Task: estimate the r2SCAN result for Zr2Pd3Au2 (C2/m).
Answer: elastic constant C46 7.6 GPa

Q: What does r2SCAN give for BaIn2O4 (P21/m)?
A: The elastic constant C46 is 0.4 GPa.

Q: What does r2SCAN give for AlCuLaSi2 (No. 119)?
A: The elastic constant C11 is 179 GPa, the elastic constant C12 is 49.5 GPa, the elastic constant C13 is 70.7 GPa, the elastic constant C33 is 136 GPa, the elastic constant C44 is 39.0 GPa and the elastic constant C66 is 56.3 GPa.

Task: estimate the r2SCAN result for RuLaGeSi (No. 11).
Answer: elastic constant C46 -4.5 GPa

Task: estimate the r2SCAN result for TaEuBa2O6 (No. 148).
Answer: elastic constant C15 12.1 GPa

Q: What does r2SCAN+U+rVV10 give for MnMgCl6 (No. 5)?
A: The elastic constant C11 is 52.4 GPa, the elastic constant C12 is 16.9 GPa, the elastic constant C13 is 5.9 GPa, the elastic constant C22 is 54.0 GPa, the elastic constant C23 is 4.7 GPa and the elastic constant C33 is 26.2 GPa.

Task: estimate the r2SCAN result for Pd3Ba4 (No. 220).
Answer: elastic constant C11 49.6 GPa, elastic constant C12 15.3 GPa and elastic constant C44 8.6 GPa

Task: estimate the r2SCAN result for NiZrSi3 (No. 65).
Answer: elastic constant C44 107 GPa, elastic constant C55 80.9 GPa and elastic constant C66 112 GPa

Q: What does r2SCAN+U give for MnCrSbF6 (C2/c)?
A: The elastic constant C44 is 30.7 GPa, the elastic constant C55 is 12.5 GPa, the elastic constant C66 is 6.8 GPa, the elastic constant C15 is 3.2 GPa, the elastic constant C25 is 8.9 GPa and the elastic constant C35 is 10.9 GPa.

Q: What does r2SCAN give for CaY4Mg5 (P4/mmm)?
A: The elastic constant C11 is 54.9 GPa, the elastic constant C12 is 33.3 GPa, the elastic constant C13 is 32.2 GPa, the elastic constant C33 is 53.6 GPa, the elastic constant C44 is 40.1 GPa and the elastic constant C66 is 41.8 GPa.

Task: estimate the r2SCAN result for Cu2K2GeS4 (No. 13).
Answer: elastic constant C46 -2.7 GPa

Task: estimate the r2SCAN result for CoFe3W2 (No. 194).
Answer: elastic constant C11 386 GPa, elastic constant C12 150 GPa, elastic constant C13 150 GPa, elastic constant C33 442 GPa and elastic constant C44 96.3 GPa